Calculated properties

Q: What does rev-vdW-DF2 give for Ta(NH3)Cl* → TaCl* + NH3* on TaN(10-11) (ε phase, N-term.) (remark: this method missed its lab check)?
A: The E_TS − E_IS, with the adsorbed reactant as initial state is 0.52 eV.

Task: estimate the rev-vdW-DF2 result for scission of AlBr3* into AlBr2* and Br* on γ-TiAl(110) terminated by Al (remark: this method missed its lab check).
Answer: E_TS − E_IS, with the adsorbed reactant as initial state 0.07 eV and energy of the activated complex relative to the reactant in the gas phase -2.04 eV

Task: estimate the RPBE//rev-vdW-DF2 result for Al(CH2CHCH2)I(ads) → Al(CH2CHCH2)(ads) + I(ads) on RhAl(110) with mixed Al/Rh termination (remark: DFT didn't follow the whole path).
Answer: E_TS − E_IS, with the adsorbed reactant as initial state 0.03 eV

Task: estimate the rev-vdW-DF2 result for the reaction Mo(EtCp)2* → Mo(cyclo[C(CH2CH2)CHCHCHCH])(EtCp)* + H* on Mo(110) (remark: this method missed its lab check).
Answer: E_TS − E_IS, with the adsorbed reactant as initial state 0.75 eV

Task: estimate the rev-vdW-DF2 result for the reaction cyclo[CCHCHCHCH]* → cyclo[CCCHCHCH]* + H* on Al-terminated RuAl(100) (remark: this method missed its lab check).
Answer: E_TS − E_IS, with the adsorbed reactant as initial state 1.63 eV

Task: estimate the optB88-vdW//rev-vdW-DF2 result for the reaction C2H2* → CHC* + H* on Al/Sc-terminated Al3Sc(111) (remark: the same calculation in rev-vdW-DF2 missed its lab check).
Answer: E_TS − E_IS, with the adsorbed reactant as initial state 1.47 eV and energy of the activated complex relative to the reactant in the gas phase -0.89 eV

Q: What does RPBE//rev-vdW-DF2 give for the reaction Cu(dmap)* → Cu* + dmap* on Cu(111) (dmap: 1-dimethylamino-2-propoxide)?
A: The E_TS − E_IS, with the adsorbed reactant as initial state is 0.63 eV.

Task: estimate the RPBE//rev-vdW-DF2 result for C–H bond scission of adsorbed CH to C* and H* on Ir(111).
Answer: E_TS − E_IS, with the adsorbed reactant as initial state 1.17 eV